Simulation summary

LAK on r2SCAN geometries predicts that ZnSe (F-43m) at a substitutional P doping level of 3.4×10²⁰ cm⁻³ (Se-site dopant fraction x = 1.56%) (periodic dopants in the neutral charge state, lattice vectors of the r2SCAN-relaxed undoped host, spin-orbit effects omitted) (remark: not checked against measurements) has a number of free holes contributed by each dopant atom of 1.